First-principles data

MeSH adsorbed on hydroxylated anatase TiO2(001), with 4.7 terminal OH per nm², 0.78 intact molecules per nm² by r2SCAN+rVV10 (remark: the real surface's reconstruction is left out) -> net atoms-in-molecules (Bader) charge on the adsorbate 0.13 e, change in vacuum level on adsorption -0.37 eV
low-density amorphous InGaZnO4 (5.53 g/cm³), O atom (bonded to 2 Ga and 1 Zn; to 3 Ga and 1 Zn without the defect; 3.39 Å from the defect) at an O vacancy (charge +2; the missing O was bonded to 2 Ga and 1 Zn; nearest metals Ga at 1.8 Å, Zn at 2.0 Å, Ga at 2.1 Å, Ga at 3.3 Å and Ga at 3.7 Å) by LAK on r2SCAN geometries (remark: such values missed their lab check; a learned potential made the glass) -> ¹⁷O quadrupolar coupling constant C_Q 4.79 MHz